DFT results

When Cd incorporated on the Al sublattice (site 2 of 4) in ordered AlSe0.75S0.25 [P3m1, #156] (1 of 16 replaced) is calculated with PBE+D3(BJ) (remark: doubtful: the moment doesn't fit the electron count, so bands are partly filled on this k-mesh), the total magnetization of the cell is 0.555 Bohr magnetons and the largest local spin magnetic moment μ_spin is 0.024 Bohr magnetons. When As incorporated on the O sublattice (site 1 of 3) in ordered Mg0.6Zn0.4O [Immm, #71] (20% As doping) is calculated with WC (remark: doubtful), the total magnetization of the cell is 0.111 Bohr magnetons and the largest local spin magnetic moment μ_spin is 0.092 Bohr magnetons. When Ca3SnSe4 [Pmmm] is calculated with DFT-r2SCAN, the lattice parameter a is 4.216 Å, the b-axis length is 5.977 Å and the lattice constant c is 8.467 Å. When a sheet of InAlSe2 is calculated with HSE06@PBE (remark: doubtful), the conduction band minimum below the vacuum level is 3.65 eV.